First-principles data

NaCl-type scandium antimonide by PBEsol => electronic density of states near the Fermi level (within about 0.2 eV) 0.183 states/eV per atom, mean magnitude of the group velocity on the Fermi surface 6.911 10⁵ m/s, G<sub>Hill</sub> 38.62 GPa, Hill-averaged Young's modulus 98.40 GPa, elastic stiffness c11 170.9 GPa, elastic stiffness c12 23.35 GPa
trigonal PtAg<sub>2</sub> in P-3m1, No. 164 by optB88-vdW => electronic density of states near the Fermi level (within about 0.2 eV) 0.374 states/eV per atom, mean magnitude of the group velocity on the Fermi surface 8.652 10⁵ m/s, unscreened plasma energy averaged over polarisation directions 6.847 eV, unscreened plasma energy in the basal plane 7.389 eV, unscreened plasma frequency along c 5.610 eV, direction-averaged ρλ 9.533 10⁻¹⁶ Ω m²
A15 V<sub>3</sub>Sn by MS2 => electronic density of states near the Fermi level (within about 0.2 eV) 1.307 states/eV per atom
cubic LiCu<sub>2</sub>Si in Fm-3m, No. 225 by LDA => electronic density of states near the Fermi level (within about 0.2 eV) 0.215 states/eV per atom, mean magnitude of the group velocity on the Fermi surface 10.93 10⁵ m/s
B2 ruthenium aluminide by PBE => electronic density of states near the Fermi level (within about 0.2 eV) 0.781 states/eV per atom, mean magnitude of the group velocity on the Fermi surface 5.634 10⁵ m/s, unscreened plasma energy averaged over polarisation directions 7.856 eV, direction-averaged ρλ 5.536 10⁻¹⁶ Ω m²
hexagonal beryllium in P6<sub>3</sub>/mmc, No. 194 by PBE => electronic density of states near the Fermi level (within about 0.2 eV) 0.049 states/eV per atom
trigonal AlCu in P3m1, No. 156 by PBEsol => electronic density of states near the Fermi level (within about 0.2 eV) 0.310 states/eV per atom, unscreened plasma energy averaged over polarisation directions 6.910 eV, unscreened plasma energy in the basal plane 6.829 eV, unscreened plasma frequency along c 7.069 eV, direction-averaged ρλ 10.05 10⁻¹⁶ Ω m², (ρλ)_ab 10.28 10⁻¹⁶ Ω m²
trigonal AlNbCO in P3m1, No. 156 by vdW-DF-C09 => electronic density of states near the Fermi level (within about 0.2 eV) 0.202 states/eV per atom, mean magnitude of the group velocity on the Fermi surface 3.783 10⁵ m/s
germanium, at 3 GPa by GFN1-xTB (tight binding) => electronic density of states near the Fermi level (within about 0.2 eV) 0.032 states/eV per atom
TiAgGa2 in P4/mmm by LDA => electronic density of states near the Fermi level (within about 0.2 eV) 0.430 states/eV per atom, mean magnitude of the group velocity on the Fermi surface 4.892 10⁵ m/s
cubic ScPd<sub>2</sub>Al in Fm-3m, No. 225, on the lattice of ScPd2Sn by LDA (VWN) => electronic density of states near the Fermi level (within about 0.2 eV) 0.512 states/eV per atom, mean magnitude of the group velocity on the Fermi surface 6.239 10⁵ m/s
D022 TiAl3 in I4/mmm, at 1.5 GPa by LDA => electronic density of states near the Fermi level (within about 0.2 eV) 0.431 states/eV per atom, mean magnitude of the group velocity on the Fermi surface 4.608 10⁵ m/s